Computed values

Ge18SnC5 [P31m, No. 157] by LAK (remark: doubtful: it includes the strain energy of another functional's geometry) => ΔE_mix vs. P3m1 Ge3Sn and P3m1 Ge3C 37.13 meV/atom